Within HSE06+D3, Cs₂NaYI₆ (Fm3̄m, #225) is found to have a ΔHf of -1.7 eV/atom.

UTa2B6 (P6/mmm) was studied in r²SCAN, where its site magnetic moment (max.) equals 1.01 μ_B, its volume magnetization μ0M equals 0.15 T, its spin polarization ratio at the Fermi energy (absolute value) equals 28 % and its energy change from FM to the most stable non-FM ordering equals 7 meV per magnetic atom.

Pd₅ZnP (P4/mmm, #123) was studied in r²SCAN, where its cell volume per atom equals 15 Å3/atom.

CsCuMgSe₂ (I4̄m2, #119) was studied in GGA-PBE, where its volumetric mass density equals 4.64 g/cm³ and its atomisation energy per atom equals 3.16 eV/atom.

LiFeS₂ (P3m1, #156) was studied in r²SCAN, where its site magnetic moment (max.) equals 3.47 μ_B, its volume magnetization μ0M equals 0.00 T and its energy change from FM to the most stable non-FM ordering equals -242 meV per magnetic atom.

Within r2SCAN+rVV10, La₃SbSe₃ (R3c, #161) is found to have a volumetric mass density of 6.56 g/cm³, a formation energy with respect to competing phases of 1 meV/atom and an atomisation energy per atom of 5.49 eV/atom.

KMgBe3F9 (P63) was studied in r2SCAN0, where its net magnetization equals 0.0 μB per atom.

RbSrCd4 (Pmma) was studied in r²SCAN, where its volumetric mass density equals 5.53 g/cm³, its atomisation energy per atom equals 1.32 eV/atom and its DOS at EF equals 0.58 per eV per atom.

HfPt₄ (P4/mmm, #123) was studied in r²SCAN, where its net magnetization equals 0.0 μB per atom.

Rb2FeI4 (P21) was studied in r2SCAN+U+rVV10, where its net magnetization equals 0.0 μB per atom.

Within r2SCAN+U, CsFePdF₆ (F4̄3m, #216) is found to have a site magnetic moment (max.) of 4.04 μ_B, a volume magnetization μ0M of 0.24 T and an energy change from FM to the most stable non-FM ordering of 63 meV per magnetic atom.

As measured, PbF2 (Fm-3m) has a shear modulus of 22.43 GPa (fluorite, 298 K, Hill average of single-crystal elastic constants, resonance) and a Young's modulus of 60.6 GPa (β). Within r²SCAN, PbF2 (Fm-3m) is found to have a shear modulus μ of 25 GPa and a Young modulus of 67 GPa.